DFT results

| Compound | Space group | Method | Result |
|---|---|---|---|
| orthorhombic TaFeRhPt | Pmmm | r2SCAN | mean Bader basin volume (Ta) 12.5 Å³; mean Bader basin volume (Fe) 11.0 Å³; mean Bader basin volume (Rh) 15.8 Å³; mean Bader basin volume (Pt) 18.4 Å³ |
| monoclinic Sr₂GaGeAs | P2₁/m | r²SCAN+rVV10 | mean Bader basin volume (Sr) 21.3 Å³; mean Bader basin volume (Ga) 24.0 Å³; mean Bader basin volume (Ge) 41.6 Å³; mean Bader basin volume (As) 36.9 Å³ |
| monoclinic YCuSe₂ | P2₁/c | r2SCAN | mean Bader basin volume (Y) 15.2 Å³; mean Bader basin volume (Cu) 13.7 Å³; mean Bader basin volume (Se) 27.9 Å³ |
| Ca6IrAu2 | P21/c | r2SCAN | mean Bader basin volume (Ca) 19.8 Å³; mean Bader basin volume (Ir) 45.2 Å³; mean Bader basin volume (Au) 53.8 Å³ |
| trigonal ordered CaCu₂Ge₀.₅Si₀.₅ | P3̄m1 | r2SCAN | mean Bader basin volume (Ca) 14.6 Å³; mean Bader basin volume (Cu) 17.6 Å³; mean Bader basin volume (Ge) 22.9 Å³; mean Bader basin volume (Si) 22.2 Å³ |
| monoclinic TiTa₅C₄ | C2/m | r2SCAN | mean Bader basin volume (Ti) 7.8 Å³; mean Bader basin volume (Ta) 14.6 Å³; mean Bader basin volume (C) 11.4 Å³ |
| tetragonal Zr₄Ag₃ | I4/mmm | r2SCAN | mean Bader basin volume (Zr) 18.8 Å³; mean Bader basin volume (Ag) 22.1 Å³ |
| Nb5Mo | Cmmm | r2SCAN | mean Bader basin volume (Nb) 17.2 Å³; mean Bader basin volume (Mo) 19.2 Å³ |
| tetragonal Rh₂NiSn | I4/mmm | r2SCAN | mean Bader basin volume (Rh) 16.1 Å³; mean Bader basin volume (Ni) 11.2 Å³; mean Bader basin volume (Sn) 14.4 Å³ |
| trigonal CoNiAs₂ | P3̄m1 | r2SCAN | mean Bader basin volume (Co) 10.6 Å³; mean Bader basin volume (Ni) 10.9 Å³; mean Bader basin volume (As) 16.8 Å³ |
| monoclinic Sr₂ZnRuO₆ | P2₁/c | r2SCAN | mean Bader basin volume (Sr) 15.6 Å³; mean Bader basin volume (Zn) 8.1 Å³; mean Bader basin volume (Ru) 9.1 Å³; mean Bader basin volume (O) 12.3 Å³ |
| monoclinic In(SeH)Se | Cc | r²SCAN+rVV10 | mean Bader basin volume (In) 20.9 Å³; mean Bader basin volume (H) 7.1 Å³; mean Bader basin volume (Se) 34.7 Å³ |
| LaScNi2 | Amm2 | r2SCAN | mean Bader basin volume (La) 22.4 Å³; mean Bader basin volume (Sc) 12.8 Å³; mean Bader basin volume (Ni) 21.1 Å³ |
| monoclinic Nb₂Se₃ | C2/m | r²SCAN+rVV10 | mean Bader basin volume (Nb) 14.6 Å³; mean Bader basin volume (Se) 27.7 Å³ |
| orthorhombic BaMgPtZn₂ | Imm2 | r2SCAN | mean Bader basin volume (Ba) 26.1 Å³; mean Bader basin volume (Mg) 8.0 Å³; mean Bader basin volume (Pt) 32.5 Å³; mean Bader basin volume (Zn) 23.0 Å³ |
| orthorhombic Mg₂Hg | Pnma | r2SCAN | mean Bader basin volume (Mg) 7.8 Å³; mean Bader basin volume (Hg) 47.2 Å³ |
| rhombohedral SrZr₄Se₈ | R3̄m | r²SCAN+rVV10 | mean Bader basin volume (Sr) 19.4 Å³; mean Bader basin volume (Zr) 13.7 Å³; mean Bader basin volume (Se) 35.2 Å³ |
| monoclinic La₆Zn₃Al | P2₁/m | r2SCAN | mean Bader basin volume (La) 27.5 Å³; mean Bader basin volume (Zn) 28.4 Å³; mean Bader basin volume (Al) 33.8 Å³ |
| monoclinic Na₃Sr₂US₆ | C2/m | r²SCAN+rVV10 | mean Bader basin volume (Na) 9.6 Å³; mean Bader basin volume (Sr) 18.4 Å³; mean Bader basin volume (U) 18.4 Å³; mean Bader basin volume (S) 34.5 Å³ |
| monoclinic La₂YC₆ | C2/m | r2SCAN | mean Bader basin volume (La) 20.4 Å³; mean Bader basin volume (Y) 14.1 Å³; mean Bader basin volume (C) 14.9 Å³ |
| hexagonal AuCd₃ | P6₃cm | r2SCAN | mean Bader basin volume (Au) 23.4 Å³; mean Bader basin volume (Cd) 20.0 Å³ |
| tetragonal CeAu₄Zn₂ | I4/mmm | r2SCAN | mean Bader basin volume (Ce) 19.1 Å³; mean Bader basin volume (Au) 21.5 Å³; mean Bader basin volume (Zn) 13.0 Å³ |
| NaCa4F10 | C2/m | r2SCAN | mean Bader basin volume (Na) 7.5 Å³; mean Bader basin volume (Ca) 11.4 Å³; mean Bader basin volume (F) 14.6 Å³ |
| monoclinic SrYBO₄ | P2₁/m | r2SCAN | mean Bader basin volume (Sr) 16.5 Å³; mean Bader basin volume (Y) 11.8 Å³; mean Bader basin volume (B) 1.2 Å³; mean Bader basin volume (O) 13.7 Å³ |